HfCr₂N₃ [I4/mmm, No. 139] | MACE-MPA-0 (machine-learned potential) | frequency of the lowest Γ-point optical mode (negative values denote imaginary frequencies) 83.20 1/cm
GeSi5 [Pmma], at 1.5 GPa | Tersoff (force field) | frequency of the lowest Γ-point optical mode (negative values denote imaginary frequencies) 87.78 1/cm